Calculated properties

With GGA-PBEsol, we obtain for monoclinic iridium ruthenium silicide IrRu3Si4 (Pm) a D(E) averaged from about 0.2 eV below to about 0.2 eV above EF of 0.488 states/eV per atom.
With optB88-vdW, we obtain for orthorhombic titanium molybdenum silicide TiMoSi2 (Pmc21) a D(E) averaged from about 0.2 eV below to about 0.2 eV above EF of 0.804 states/eV per atom.
Calculations on MoAg (Cmmm) with r²SCAN yield a D(E) averaged from about 0.2 eV below to about 0.2 eV above EF of 0.695 states/eV per atom.
With AM05, we obtain for orthorhombic zirconium titanium nitride ZrTi2N3 (Immm) a D(E) averaged from about 0.2 eV below to about 0.2 eV above EF of 0.416 states/eV per atom.
With GGA-PBE, we obtain for rhombohedral HfFeNO (R3m) a D(E) averaged from about 0.2 eV below to about 0.2 eV above EF of 0.497 states/eV per atom, a Fermi-surface average of vF of 1.996 10⁵ m/s, a near-EF spin polarization of -100 % and a highest spin moment of any atom of 2.733 μB.
With r²SCAN, we obtain for trigonal WReS3Se (P3m1) a D(E) averaged from about 0.2 eV below to about 0.2 eV above EF of 0.410 states/eV per atom.
With WC, we obtain for tetragonal gallium antimonide GaSb (I-4m2) (at 0.5 GPa) a D(E) averaged from about 0.2 eV below to about 0.2 eV above EF of 0.391 states/eV per atom and a Fermi-surface average of vF of 11.97 10⁵ m/s.
With GGA-PBEsol, we obtain for tetragonal ZnLiAl intermetallic (P4mm) a D(E) averaged from about 0.2 eV below to about 0.2 eV above EF of 0.355 states/eV per atom and a Fermi-surface average of vF of 9.133 10⁵ m/s.
With SCAN, we obtain for tetragonal LiCaMg2 intermetallic (P4/mmm) (+3.6% biaxial strain in the (001) plane, other dimensions held) a D(E) averaged from about 0.2 eV below to about 0.2 eV above EF of 0.530 states/eV per atom and a direction-averaged in-plane stress σip (positive for tension) of 1.815 GPa.
With GGA-PBE, we obtain for CsCl-type MgAg (+3% uniaxial strain along [110], other dimensions held) a D(E) averaged from about 0.2 eV below to about 0.2 eV above EF of 0.288 states/eV per atom, a Fermi-surface average of vF of 12.56 10⁵ m/s, an E_strain of 6.031 meV per atom and a uniaxial tensile stress (negative in compression) of 3.318 GPa.
With GGA-PBEsol, we obtain for cubic palladium germanide Pd3Ge (Fm-3m) (at 15 GPa) a D(E) averaged from about 0.2 eV below to about 0.2 eV above EF of 0.436 states/eV per atom, a Fermi-surface average of vF of 7.588 10⁵ m/s, an elastic tensor component C11 of 250.1 GPa, an elastic tensor component C12 of 276.9 GPa and an elastic tensor component C44 of 61.67 GPa.
Calculations on B2 CoGa with RPBE yield a D(E) averaged from about 0.2 eV below to about 0.2 eV above EF of 0.638 states/eV per atom and a Fermi-surface average of vF of 2.479 10⁵ m/s.
Measurements on Fe (Im-3m) find a shear modulus of 81.6 GPa (293 K), a Young's modulus of 207 GPa (annealed) and a C11 of 237 GPa (α, single crystal). Calculations on α-Fe with GGA-PBEsol yield a D(E) averaged from about 0.2 eV below to about 0.2 eV above EF of 0.948 states/eV per atom, a Fermi-surface average of vF of 4.158 10⁵ m/s, a near-EF spin polarization of 45.09 %, a G_VRH of 98.95 GPa, an aggregate Young's modulus Y (VRH) of 257.8 GPa and an elastic tensor component C11 of 313.6 GPa.
Calculations on hexagonal Mg5In intermetallic (P-62m) (+0.75% uniaxial strain along [0001]) with SCAN (remark: doubtful) yield a D(E) averaged from about 0.2 eV below to about 0.2 eV above EF of 0.446 states/eV per atom.
With GGA-PBEsol, we obtain for rhombohedral Zr2Nb3C2N3 (R3m) (-1% biaxial strain in the (11-20) plane) a D(E) averaged from about 0.2 eV below to about 0.2 eV above EF of 0.330 states/eV per atom, an E_strain of 4.346 meV per atom and a direction-averaged in-plane stress σip (positive for tension) of -6.104 GPa.
With revTPSS, we obtain for tetragonal hafnium niobium oxide HfNbO4 (P-4m2) (at 1.5 GPa) a D(E) averaged from about 0.2 eV below to about 0.2 eV above EF of 0.660 states/eV per atom.